First-principles data

Task: estimate the HSE06 result for Ba4Hf3Te10 (space group I4/mmm) (remark: doubtful: it includes the strain energy of another functional's geometry).
Answer: formation energy -1.3 eV atom⁻¹

Task: estimate the rVV10 result for AgC2N3 (silver(I) dicyanamide) (space group Cmcm).
Answer: formation energy 0.3 eV atom⁻¹

Task: estimate the r²SCAN result for Ni3In2 (space group Fddd).
Answer: formation energy 0.1 eV atom⁻¹

Q: What does r²SCAN give for In2C3P6 (space group Cmmm)?
A: The formation energy is 0.6 eV atom⁻¹.

Task: estimate the r²SCAN+D3(BJ)-ATM result for C10H8P3O6V (space group C2).
Answer: formation energy -0.4 eV atom⁻¹

Task: estimate the PBEsol result for Pt2Si (diplatinum silicide) (space group I4/mmm).
Answer: formation energy -0.8 eV atom⁻¹
Experiment gives it a formation enthalpy of -213 kJ/mol (298 K).

Q: What does AM05 give for Pd3IrGe4 (space group C2/m) (remark: doubtful: it includes the strain energy of another functional's geometry)?
A: The formation energy is -0.4 eV atom⁻¹.

Task: estimate the PBEsol result for Rb3CrTe4 (space group I-43m).
Answer: formation energy -0.5 eV atom⁻¹

Task: estimate the rVV10 result for C6H14Cl4CoAs2 (space group P2_1/c).
Answer: formation energy -0.2 eV atom⁻¹

Q: What does PBEsol give for KLaO2 (space group P6_3/mmc)?
A: The formation energy is -2.7 eV atom⁻¹.

Task: estimate the TM result for Hf2VSSe5 (space group P3m1) (remark: doubtful: it includes the strain energy of another functional's geometry).
Answer: formation energy -1.1 eV atom⁻¹

Task: estimate the PBEsol result for Eu2Zn7Al (space group P-4m2).
Answer: formation energy -0.3 eV atom⁻¹

Q: What does r²SCAN give for V5Ta (space group P-62m)?
A: The formation energy is 0.3 eV atom⁻¹.

Task: estimate the rev-vdW-DF2 result for NbWS5 (space group P2_1/m).
Answer: formation energy -0.9 eV atom⁻¹

Task: estimate the r²SCAN result for BaMoPO6 (space group P312).
Answer: formation energy -2.5 eV atom⁻¹

Q: What does PBEsol give for Y2SnTe4 (space group Cm)?
A: The formation energy is -1.0 eV atom⁻¹.

Task: estimate the SCAN+rVV10 result for Sr2PdLiAs2 (space group Pmmn) (remark: doubtful: it includes the strain energy of another functional's geometry).
Answer: formation energy -1.1 eV atom⁻¹

Task: estimate the TM result for Zn2SiO4 (space group I4/mmm).
Answer: formation energy -1.7 eV atom⁻¹
Experimentally, Zn2SiO4 (willemite, R-3) has a formation enthalpy of -1636.5 kJ/mol (298 K).

Task: estimate the r²SCAN result for NaLi2AcP2 (space group P-3m1).
Answer: formation energy -1.1 eV atom⁻¹

Q: What does MACE-MPA-0 (machine-learned potential) give for ScMnSnN (space group P-6m2)?
A: The formation energy is -0.7 eV atom⁻¹.

Task: estimate the HSE06 result for Cu2GeO3 (space group Imm2) (remark: doubtful: it relaxed to a cell whose proportions differ from the given one's by over 8%).
Answer: formation energy -0.9 eV atom⁻¹

Q: What does LAK give for TiBi (space group P6_3/mmc) (initial structure: NiAs type) (remark: doubtful: it includes the strain energy of another functional's geometry)?
A: The formation energy is 0.0 eV atom⁻¹.

Task: estimate the PBEsol result for Sn2SiGeO8 (space group I-4m2).
Answer: formation energy -1.9 eV atom⁻¹

Q: What does optB88-vdW give for In4B2P3As3 (space group P3m1) (remark: doubtful: it includes the strain energy of another functional's geometry)?
A: The formation energy is 0.1 eV atom⁻¹.

Task: estimate the PBEsol result for MnPt2Pd8 (space group C2/m) (spins ferromagnetic).
Answer: formation energy -0.1 eV atom⁻¹

Q: What does PBEsol give for AuSbO2 (space group C2/m) (remark: doubtful)?
A: The formation energy is -0.8 eV atom⁻¹.

Q: What does r²SCAN give for In2Al4P5Sb (space group P3m1)?
A: The formation energy is -0.5 eV atom⁻¹.

Q: What does PBEsol give for Ti6MoSb2 (space group P-62m)?
A: The formation energy is -0.3 eV atom⁻¹.

Q: What does PBEsol give for Cd3Sn2Se2Te3 (space group C2/m)?
A: The formation energy is -0.3 eV atom⁻¹.

Task: estimate the r²SCAN result for Ba4TaNbO9 (space group P3c1).
Answer: formation energy -3.1 eV atom⁻¹

Q: What does PBEsol give for TaTiCo3Al3 (space group Pmm2)?
A: The formation energy is -0.3 eV atom⁻¹.

Q: What does RPA@r²SCAN give for TaW7 (space group P4/mmm)?
A: The formation energy is -0.1 eV atom⁻¹.